DFT results

We ran DFT (PBEsol) on Ag2AuSc (I4/mmm) and found that its phonon-limited resistivity at 300 K is 13.0 μΩ cm.
We ran r2SCAN meta-GGA on As2KTa (I-42d) and found that its hole mass (harmonic mean over directions) is 0.612 m_e.